{"compound": "Cu2TlSe2", "space_group": "No. 139", "method": "LDA (VWN)", "density of states within about 0.2 eV of the Fermi level [states/eV per atom]": 0.450}
{"compound": "VAl2", "space_group": "No. 139", "method": "GGA-PBE", "remark": "not the ground state", "density of states within about 0.2 eV of the Fermi level [states/eV per atom]": 0.939, "mean Fermi velocity [10⁵ m/s]": 2.757, "spin polarisation near the Fermi level [%]": 27.04, "largest spin moment on one atom [μB]": 0.511}
{"compound": "Ru", "space_group": "No. 225", "method": "GGA-PBEsol", "density of states within about 0.2 eV of the Fermi level [states/eV per atom]": 1.051, "mean Fermi velocity [10⁵ m/s]": 6.939, "shear modulus (Hill average) [GPa]": 204.5, "Young's modulus (Hill average) [GPa]": 511.9, "elastic constant C11 [GPa]": 522.7, "elastic constant C12 [GPa]": 254.6, "measured": "Ru (P63/mmc): Young's modulus 414 GPa (annealed); Ru (hcp, P63/mmc): shear modulus 173 GPa"}
{"compound": "TiNbMo4", "space_group": "No. 10", "system": "under 3 GPa", "method": "GGA-PBE", "density of states within about 0.2 eV of the Fermi level [states/eV per atom]": 0.758}
{"compound": "Pt3Ni3Al2", "space_group": "No. 47", "system": "+2.4% isotropic strain within the (001) plane", "method": "DFT-LDA", "density of states within about 0.2 eV of the Fermi level [states/eV per atom]": 0.902, "spin polarisation near the Fermi level [%]": -28.63, "largest spin moment on one atom [μB]": 0.328}
{"compound": "CuSb2GaS5", "space_group": "No. 156", "method": "PBE+D3(BJ)", "density of states within about 0.2 eV of the Fermi level [states/eV per atom]": 0.182}
{"compound": "IrIn", "space_group": "No. 221", "method": "AM05", "density of states within about 0.2 eV of the Fermi level [states/eV per atom]": 0.583, "mean Fermi velocity [10⁵ m/s]": 3.158}
{"compound": "WS3", "space_group": "No. 221", "method": "LDA (VWN)", "density of states within about 0.2 eV of the Fermi level [states/eV per atom]": 0.637, "mean Fermi velocity [10⁵ m/s]": 5.414}
{"compound": "YNi2Ge2", "space_group": "I4/mmm", "method": "revTPSS", "density of states within about 0.2 eV of the Fermi level [states/eV per atom]": 0.647}
{"compound": "InLiO", "space_group": "P4/mmm", "system": "+1.6% biaxial strain in the (110) plane", "method": "PBE+D3(BJ)", "density of states within about 0.2 eV of the Fermi level [states/eV per atom]": 0.142}
{"compound": "ordered Hf0.5Ti0.5Ge", "space_group": "No. 65", "system": "at the lattice parameters of HfTiSi2", "method": "GGA-PBE", "density of states within about 0.2 eV of the Fermi level [states/eV per atom]": 0.465}
{"compound": "Ce2TeI2", "system": "two-dimensional crystal, at the lattice parameters of La2TeI2", "method": "revPBE", "density of states within about 0.2 eV of the Fermi level [states/eV per atom]": 2.509, "spin polarisation near the Fermi level [%]": 82.32, "largest spin moment on one atom [μB]": 1.028}
{"compound": "In4N3Sb", "space_group": "Pmm2", "method": "r²SCAN", "remark": "doubtful", "density of states within about 0.2 eV of the Fermi level [states/eV per atom]": 0.151}
{"compound": "Co2Ag2Al3", "space_group": "No. 8", "method": "TPSS", "density of states within about 0.2 eV of the Fermi level [states/eV per atom]": 0.479}
{"compound": "Ni2GaBi", "space_group": "No. 31", "system": "under uniaxial strain of +1.5% in the [001] direction", "method": "GGA-PBEsol", "density of states within about 0.2 eV of the Fermi level [states/eV per atom]": 0.616}
{"compound": "PbCdTe2", "space_group": "No. 166", "method": "GGA-PBE", "remark": "doubtful", "density of states within about 0.2 eV of the Fermi level [states/eV per atom]": 0.096}
{"compound": "HfWMo2N4", "space_group": "No. 10", "method": "r²SCAN", "density of states within about 0.2 eV of the Fermi level [states/eV per atom]": 0.424}
{"compound": "AgIn", "space_group": "No. 221", "method": "r2SCAN+D3(BJ)", "density of states within about 0.2 eV of the Fermi level [states/eV per atom]": 0.365}
{"compound": "LaTaTe", "space_group": "No. 129", "system": "under 2 GPa", "method": "GGA-PBE", "density of states within about 0.2 eV of the Fermi level [states/eV per atom]": 1.550}
{"compound": "tetragonal CsO2", "system": "+2% isotropic strain within the (001) plane", "method": "DFT-LDA", "density of states within about 0.2 eV of the Fermi level [states/eV per atom]": 2.102, "mean Fermi velocity [10⁵ m/s]": 1.055, "energy relative to the unstrained cell [meV/atom]": 3.939, "mean in-plane stress, positive in tension [GPa]": 1.391}
{"compound": "Y2Pt2SiTe", "space_group": "No. 160", "method": "GGA-PBE", "remark": "doubtful", "density of states within about 0.2 eV of the Fermi level [states/eV per atom]": 0.032}
{"compound": "ZrSi4CGe4", "space_group": "No. 160", "method": "GGA-PBEsol", "density of states within about 0.2 eV of the Fermi level [states/eV per atom]": 0.455}
{"compound": "RbHgCl3", "space_group": "No. 221", "method": "GGA-PBE", "density of states within about 0.2 eV of the Fermi level [states/eV per atom]": 0.078, "shear modulus (Hill average) [GPa]": 9.45, "Young's modulus (Hill average) [GPa]": 25.54, "elastic constant C11 [GPa]": 45.92, "elastic constant C12 [GPa]": 20.07, "elastic constant C44 [GPa]": 7.65}
{"compound": "TiTaMo6", "space_group": "No. 123", "method": "GGA-PBEsol", "density of states within about 0.2 eV of the Fermi level [states/eV per atom]": 0.583}